Calculations on an orthorhombic (Pca2_1) ZrO2(111) ferroelectric capacitor with Ru(0001) electrodes at zero bias (6 cation planes thick, hcp Ru strained to fit the film, abrupt single-domain model, polarization counted from cubic fluorite, with 1/2 N added for each outermost cation at its top interface, polarized toward the top interface) with RPBE on r2SCAN+rVV10 geometries (remark: not checked against measurements; includes any change in the interface's reconstruction) yield an energy relative to the stoichiometric interface (N2 reference at 0 K, uncorrected) of -0.41 eV per N added.
With LDA on r2SCAN+rVV10 geometries, we obtain for an orthorhombic (Pca2_1) ZrO2(001) ferroelectric capacitor with W(110) electrodes at zero bias (8 cation planes thick, bcc W strained to fit the film, abrupt single-domain model, polarization counted from cubic fluorite, with 1/2 N added for each outermost cation at its top interface, polarized toward the top interface) (remark: not checked against measurements; includes any change in the interface's reconstruction) an energy relative to the stoichiometric interface (N2 reference at 0 K, uncorrected) of -2.53 eV per N added.